DFT results

Within LDA, CuAgWS4 in I222 is found to have a bulk modulus of 38 GPa.